Simulation summary

formula  symmetry  case  expt.  functional  remark  result
triclinic Sr₆Nb₂O₁₁  P1  -  -  r²SCAN  signs depend on the cell's orientation  piezoelectric constant e11 -0.14 C/m2; piezoelectric constant e12 0.12 C/m2; piezoelectric constant e13 0.07 C/m2; piezoelectric constant e14 0.01 C/m2; piezoelectric constant e15 -0.02 C/m2; piezoelectric constant e16 -0.11 C/m2
tetragonal AgCd₂AlO₄  I-42m  -  -  r²SCAN  -  Δa/a0 in percent at a ΔV/V0 of 1% 0.06; percentage lattice strain Δc/c at 1% volume dilatation 0.87
orthorhombic CaSn₂O₄  Imma  p-type carriers  -  r²SCAN + SOC  -  maximum PF/τ at 300 K 9.1 ×10¹⁰ W/(m K² s); maximum PF/τ at 600 K 25 ×10¹⁰ W/(m K² s); maximum PF/τ at 900 K 40 ×10¹⁰ W/(m K² s)
MgTi2O5  Cmc21  electrons  -  r²SCAN + SOC  -  Seebeck coefficient at 600 K and a carrier concentration of 1e+18 cm⁻³ -743 uV/K; Seebeck coefficient at 600 K and a carrier concentration of 1e+19 cm⁻³ -545 uV/K; Seebeck coefficient at 600 K and a carrier concentration of 1e+20 cm⁻³ -347 uV/K; Seebeck coefficient at 600 K and a carrier concentration of 1e+21 cm⁻³ -156 uV/K
triclinic MgAl₂Te₃Se  P1  -  -  r²SCAN and r²SCAN+rVV10  -  frequency of the highest polar LO mode 364 cm^-1
olivine MgFeSiO₄  -  -  -  r²SCAN+U  -  √⟨u_a²⟩ of Si at 298 K 0.065 Å; r.m.s. amplitude of vibration of silicon parallel to the b axis at 298 K 0.066 Å; rms displacement of Si along c at 298 K 0.055 Å; √⟨u_a²⟩ of O at 298 K 0.079 Å; r.m.s. amplitude of vibration of oxygen parallel to the b axis at 298 K 0.080 Å; rms displacement of O along c at 298 K 0.070 Å
Ba5Bi2OTe  P4/mmm  holes  -  r²SCAN + SOC  The undoped crystal's own electrons and holes change the coefficient by 10 μV/K or more up to 10¹⁸ per cm³ at 600 K and up to 10¹⁹ at 900 K, and the second set's often at heavier doping and lower temperature too. Those values hang on the gap, and on giving electrons and holes the same relaxation time. r2SCAN usually makes a gap too narrow. HSE06 gives these bands a gap of 0.39 eV  Seebeck coefficient at 600 K and a carrier concentration of 1e+18 cm⁻³ 182 uV/K; Seebeck coefficient at 600 K and a carrier concentration of 1e+19 cm⁻³ 212 uV/K; Seebeck coefficient at 600 K and a carrier concentration of 1e+20 cm⁻³ 65 uV/K
HfCo2Si2  I4/mmm  -  -  r²SCAN  -  Δa/a0 in percent at a ΔV/V0 of 1% 0.34; percentage lattice strain Δc/c at 1% volume dilatation 0.31
rhombohedral Sr₇Nb₆O₂₁  R-3  O 1s photoelectron line, reference: IrO2, in space group 136  -  r²SCAN  -  core-level binding energy referenced to the Fermi level 530.55 eV; core-level shift 0.55 eV; core-level binding energy shift due to initial-state effects -0.27 eV; final-state contribution to the core-level shift 0.82 eV
LiCu(SO4)F  C2/c  -  -  r²SCAN and HSE06  -  frequency of the highest polar LO mode 1257 cm^-1
Ag3CuIn4Te8  P-4  -  -  HSE06 + SOC  -  Seebeck coefficient Sa of the undoped material at 600 K -432 uV/K; Seebeck coefficient Sa of the undoped material at 900 K -283 uV/K; Sc (undoped, 600 K) -428 uV/K; Sc (undoped, 900 K) -283 uV/K
3R-LaCuO₂  -  -  bulk modulus 154 GPa (delafossite, rhombohedral, powder, high-pressure XRD)  r²SCAN  -  dν/dP of the highest-wavenumber mode 6.7 cm-1/GPa; Grüneisen parameter of the highest-frequency mode 1.11; minimum mode Grüneisen parameter for frequencies at or above 50 cm-1 0.8; incompressibility 107 GPa
orthorhombic Sr₃CaTe₄  Cmmm  calculated at 600 K  -  r²SCAN+rVV10  -  upper cut-off frequency enclosing 50% of the integrated spectral thermal conductivity κ(ω) 49 cm^-1; upper cut-off frequency enclosing 90% of the integrated spectral thermal conductivity κ(ω) 89 cm^-1
Rb2CO3  P21/c  -  -  r²SCAN  -  vibrational free energy at 50 K 76 meV atom⁻¹; vibrational free energy at 100 K 72 meV atom⁻¹; vibrational free energy at 200 K 53 meV atom⁻¹; vibrational free energy at 298 K 26 meV atom⁻¹; vibrational free energy at 600 K -90 meV atom⁻¹; vibrational free energy at 1000 K -296 meV atom⁻¹
AlBS3  Cmc21  -  -  r²SCAN+rVV10 and r²SCAN  -  maximum longitudinal piezoelectric stress coefficient 0.21 C/m2; magnitude of dh 0.0 pC/N; max. coupling kt² 0.2 %; maximum TSM electromechanical coupling k² 0.5 %; highest e31,f under substrate clamping 0.29 C/m2; (e31,f²/ε)_max 0.97 GPa
hexagonal elpasolite Cs₂NaAlF₆  R-3m  -  -  r²SCAN  -  root-mean-square displacement of Cs along one axis at 0 K 0.044 Å; root-mean-square displacement of Na along one axis at 0 K 0.064 Å; root-mean-square displacement of Al along one axis at 0 K 0.047 Å; root-mean-square displacement of F along one axis at 0 K 0.066 Å
trigonal MgZnPdF₆  P-31c  -  -  HSE  -  clamped-ion dielectric permittivity ε(∞) 2.45; refractive index n 1.56; optical birefringence 0.008; electronic zero-frequency reflectivity R(0) 0.048; electronic part of the polarisability (αel) 8.38 Å³ per formula unit
trigonal CdZn₄Te₅  P3m1  -  -  r²SCAN and r²SCAN+rVV10  -  no 2.745; index of refraction for c-polarized light 2.788
triclinic CaS₂O₃·6H₂O  P-1  p-type carriers  -  r²SCAN + SOC  The holes are so heavy that they may hop rather than move in bands, which the calculation assumes  Seebeck coefficient at 600 K and a carrier concentration of 1e+18 cm⁻³ 813 uV/K; Seebeck coefficient at 600 K and a carrier concentration of 1e+19 cm⁻³ 614 uV/K; Seebeck coefficient at 600 K and a carrier concentration of 1e+20 cm⁻³ 416 uV/K; Seebeck coefficient at 600 K and a carrier concentration of 1e+21 cm⁻³ 213 uV/K
Chevrel-phase LaMo₆S₈  -  -  -  r²SCAN  without LO-TO splitting  top zone-centre optical mode 437 cm^-1
rhombohedral Zn₂MnAl₃S₈  R-3m  calculated at 600 K  -  r²SCAN  -  cubic anharmonicity of the forces at classical thermal amplitudes as a percentage of the harmonic term 24; percent of heat-carrying phonon scattering due to four-phonon processes 8; off-diagonal contribution to lattice thermal conductivity in percent 12
monoclinic Ca₂Ge₃O₈  C2/m  electrons as charge carriers  -  HSE06 + SOC  -  maximum PF/τ at 300 K 2.6 ×10¹⁰ W/(m K² s); maximum PF/τ at 600 K 7.4 ×10¹⁰ W/(m K² s); maximum PF/τ at 900 K 13 ×10¹⁰ W/(m K² s)
Ca3Ga3NbSi2O14  P321  -  -  r²SCAN  -  maximum TSM electromechanical coupling k² 5.0 %; highest e31,f under substrate clamping 1.32 C/m2; (e31,f²/ε)_max 9.6 GPa
NdCuSi  P63/mmc  -  -  r²SCAN  -  maximum phonon energy 41 meV